Simulation summary

stannite CdCu2GeSe4 | HSE06 | calculated bandgap: 0.8 eV; vs expt.: band gap = 1.29 eV (stannite, 300 K, indirect)
α-UO4H2 | HSE06 | calculated bandgap: 3.9 eV
Mn2NiI2 (P-3m1) | r²SCAN+rVV10 | mean atomic volume: 24 Å³/atom
RhI2Cl (C2/c) | r²SCAN+rVV10 | calculated density: 5.59 g/cm^3 | formation energy ΔE_cp relative to the most competing phases: 11 meV per atom | atomisation energy per atom: 3.05 eV per atom
FeCl2·2H2O (Cm) | r²SCAN+U+rVV10 | calculated direct band gap: 3.30 eV
NiCo3N (Pm-3m) | PBE | mean atomic volume: 10 Å³/atom
NaSnVO4 (Imma) | r2SCAN | max. atomic moment: 1.53 μ_B | spontaneous magnetization: 0.00 T | min(E_non-FM) − E_FM: -12 meV per magnetic atom
AgMgY (P-62m) | r2SCAN | G: 19 GPa | Young's modulus of elasticity: 52 GPa